Formula; Symmetry; Case; Theory; Remark; Result
Cu3Au-type TaIr₃; -; at 4 GPa; PBEsol; -; calculated E_gap 0.0 eV
YNbN₂; P6₃/mmc; (0001) biaxial strain, ε = +1.5%; HSE06; -; "calculated direct band gap 0.782 eV; strain energy per atom 9.329 meV/atom; mean biaxial stress (tension positive) 8.086 GPa"
CoAu₃; P4/mmm; -; optB86b-vdW+SOC; not the ground state; total magnetic moment per atom 0.5 μB per atom
HfZrCo₂Zn; Imm2; -; MACE-MPA-0 (machine-learned potential); -; mean atomic volume 16 Å³/atom
NbWSe₄; P2/m; keeping the NbWS₄ lattice; HSE06; -; calculated E_gap 0.0 eV
ScInAl₂N₄; P2/m; -; LDA; -; mean atomic volume 10 Å³/atom
Ti₅Mo; P1̄; -; HSE06; -; formation energy per atom 0.0 eV atom⁻¹
SnSiS₄; I4̄; -; PBEsol; -; "hole effective mass m_h* harmonically averaged over directions 0.769 m0; arithmetic mean of the Voigt and Reuss shear moduli 12.00 GPa; isotropic Young's modulus in the Voigt–Reuss–Hill (VRH) scheme 29.72 GPa; C11 35.72 GPa; C12 -0.29 GPa"
InAl₃N₂As₂; P3m1; -; HSE06; -; mean atomic volume 17 Å³/atom
Ta₄WRe; P4/mmm; -; PET-OMat-S (machine-learned potential); -; minimum optical phonon frequency ω_min at the Γ point (imaginary modes negative) 71.69 cm-1
ZnO; F-43m; -2.4% uniaxial strain along [110], other dimensions held; mBEEF; -; "strain energy per atom 3.401 meV/atom; stress along the uniaxial loading direction (positive for tension) -6.060 GPa"
Ga₂Se₂Te; I4₁md; uniaxial [001] strain of -1%; PBEsol; -; calculated E_gap 1.6 eV
ScGeSbTe₄; R3m; -; optB86b-vdW; -; calculated E_gap 0.0 eV
Hf₂S₃Se; C2/m; -; r²SCAN+D3(BJ); doubtful; electron effective mass m* 0.47 m0
Al₄NPBi₂; Pm; -; r2SCAN; -; average Bi-site bond length (4 nearest neighbors) 2.753 angstrom
KAuSe2O8; P-1; -; r2SCAN; doubtful: the cell's symmetry or starting geometry may have kept it from a lower structure; ε_s 5
BaNiO₃ (barium nickelate); P6₃mc; uniaxial [112̄0] strain of -3%; r2SCAN; doubtful; calculated E_gap 1.6 eV
AgBC₄N₄ (silver tetracyanoborate); P4̄3m; uniaxial [001] strain of -3%; LDA; -; "strain energy per atom 0.443 meV/atom; stress along the uniaxial loading direction (positive for tension) -0.247 GPa"
Na₂ZnSnSeS₃; Cm; -; PET-OMat-S (machine-learned potential); -; bulk modulus B_0 35 GPa
TiTaInC; P6₃mc; keeping the TiVInC lattice; r2SCAN; -; density of states within about 0.2 eV of the Fermi energy 0.305 states/eV per atom
K2NaI2Br; Immm; -; PBEsol; without LO-TO splitting; ω_max(Γ) 140 cm-1
Sr₂RuGa; R3m; at 1.5 GPa; HSEsol; -; calculated E_gap 0.0 eV
GaAsS₄; I4̄; -; PBEsol; doubtful; hole effective mass m_h* harmonically averaged over directions 0.843 m0
SrAu₂AgAl₂; P3̄m1; -; HSE06; -; density of states within about 0.2 eV of the Fermi energy 0.270 states/eV per atom